Calculated properties

Q: What does HSE give for Zn on Ag's site in Ag2ZnSnTe4 (space group I-4) (site 2a at 0 0 0)?
A: The transition level above valence band (+1/0) is 0.87 eV and the transition level below conduction band (+1/0) is 0.01 eV.

Q: What does HSE give for N_O–V_In in ZnGaInO4 (space group P2/m, no. 10) (chemically ordered alloy) (remark: N_O–v_In(+4) may not be converged)?
A: The metastable transition level above valence band (+4/+3) is 2.09 eV and the metastable transition level below conduction band (+4/+3) is 0.89 eV.

Task: estimate the r²SCAN result for the (110) surface plane of InAgS2 (space group Pna21, no. 33) (AgS termination above AgS and InS).
Answer: outer atoms move out from slab middle (S) 0.28 Å and outer atoms move out from slab middle (Ag) -0.65 Å

Q: What does r2SCAN with HSE06 band edges give for Mo on As's site in AlAsO4 (space group P3121)?
A: The emission width at 300 K (hole capture at charge 0) is 0.85 eV.